First-principles data

Nb5Ru (P4/mmm), ε = +1.6% along [100], all other strain components zero / DFT (PBEsol) / density of states within about 0.2 eV of the Fermi level: 0.792 states/eV per atom / energy relative to the unstrained cell: 4.046 meV/atom / uniaxial stress, positive in tension: 4.651 GPa
Lu3C2 (P-3m1), in the Y3C2 lattice / DFT (r2SCAN) / density of states within about 0.2 eV of the Fermi level: 0.265 states/eV per atom / Drude plasma energy (mean over directions): 1.988 eV / Drude plasma energy (in the basal plane): 2.427 eV / Drude plasma energy (along c): 0.289 eV / resistivity times mean free path, ρλ (mean over directions): 44.85 10⁻¹⁶ Ω m² / resistivity times mean free path, ρλ (in the basal plane): 30.14 10⁻¹⁶ Ω m²